{"compound": "ordered Hf₀.₈Ti₀.₂Ru", "space_group": "P4/mmm", "method": "r2SCAN", "bare plasma frequency ω_pl [eV]": 4.04, "root-mean-square Fermi velocity [×10⁵ m/s]": 7.37, "ρ_0 × λ [×10⁻¹⁶ Ω m²]": 22.8, "lowest plasma frequency ω_p [eV]": 3.80, "largest intraband plasma frequency [eV]": 4.16, "resistivity–mean free path product along the best axis [×10⁻¹⁶ Ω m²]": 21.6}
{"compound": "CuNi2Co3S8", "space_group": "R3m", "method": "r2SCAN", "formation enthalpy [eV/atom]": -0.52}